## Lu2CCl2 (space group R-3m), +1% uniaxial strain along [1-100]
r²SCAN+D3(BJ) results
mean atomic volume: 20.2 Å^3/atom

## ordered In0.8Al0.2Sb0.8As0.2 (space group I-4m2)
MACE-MPA-0 (machine-learned potential) results
mean atomic volume: 33.4 Å^3/atom

## AlW6Nb (space group P4/mmm), +0.8% biaxial strain in the (001) plane
CHGNet 0.3.0 (machine-learned potential) results
mean atomic volume: 16.3 Å^3/atom

## GeSi2O6 (space group C222)
r²SCAN results
mean atomic volume: 14.5 Å^3/atom